{"compound": "adsorbed SiH on Ni–Si-terminated NiSi(010) (lattice constants ordered b < a < c)", "method": "optB88-vdW//rev-vdW-DF2", "remark": "the same calculation in rev-vdW-DF2 missed its lab check", "formation energy referenced to gas-phase SiH₄ and H₂ [eV]": -0.73}
{"compound": "In-Ga-Zn oxide (amorphous, 1:3:2 metal atomic ratio)", "system": "H atom (neighbours In at 1.82 Å (which has 3 O), In at 1.99 Å (4 O); nearest O at 2.60 and 2.64 Å) at an O vacancy holding one H (charge +1; as H on metal; the missing O was bonded to 2 In, 1 Ga and 1 Zn; nearest metals In at 2.1 Å, In at 2.2 Å, Ga at 2.2 Å, Zn at 2.6 Å and Zn at 3.6 Å)", "method": "LAK on r2SCAN geometries", "remark": "such values missed their lab check, which had only other elements; a learned potential made the glass", "NQCC C_Q for ²H [MHz]": 0.060, "η (EFG)": 0.32}
{"compound": "Cl-terminated Si(111)", "system": "reaction GeCl2(g) + Cl* → GeCl3* (insertion in a surface bond) at a surface Si atom, simulation box cross-sectional area: 1.15 nm2", "method": "HSE06-D3(BJ)//r2SCAN+rVV10", "remark": "its k-points omit Γ, so the gap may be too wide", "theoretical initial band gap Eg of the thin slab with its surface states [eV]": 1.62, "ε_HOMO of the starting slab relative to the vacuum level [eV]": -6.28, "slab LUMO energy relative to vacuum before the reaction step [eV]": -4.66, "theoretical band gap Eg of the thin slab with surface states at the transition-state geometry [eV]": 1.59, "theoretical post-reaction bandgap of the thin slab with surface states included and the products still adsorbed [eV]": 1.62}
{"compound": "Ge–Ru pair (neutral atoms, isolated)", "system": "zero of energy at infinitely separated atoms, lowest electronic state obtained", "method": "scalar-relativistic CCSD(T)", "remark": "not checked against measurements", "interaction energy at a separation of 1.5 Å [eV]": 11.82, "interaction energy at a separation of 1.6 Å [eV]": 5.769, "interaction energy at a separation of 1.8 Å [eV]": -0.824, "interaction energy at a separation of 2 Å [eV]": -3.036}